{"compound": "YPt2Ga2", "space_group": "I4/mmm", "system": "-4.5% biaxial strain in the (110) plane, other dimensions held", "method": "optB88-vdW", "density of states within about 0.2 eV of the Fermi level [states/eV per atom]": 0.509}